{"formula": "transition state of the gas-phase reaction Hf(CH3O)(MeCp)2(CH3) + SiH(NH2)3 → HfH(CH3O)(MeCp)(CH3) + Si(NH2)3(cyclo[C(CH3)CHCHCHCH])", "case": "singlet path; second reactant: a molecular model of a hydride on nitride; surface modeled: silicon nitride", "xc": "ωB97X-D3(BJ)", "remark": "another of the model's groups binds in the highest saddle, which may lie too low", "bond-breaking Hf···C distance [angstrom]": 2.74, "Hf-C Mayer bond order (breaking bond)": 0.42, "bond-breaking Si···H distance [angstrom]": 1.57, "Si-H Mayer bond order (breaking bond)": 0.71, "forming Hf–H bond length [angstrom]": 2.33, "MBO of the forming Hf–H bond": 0.25}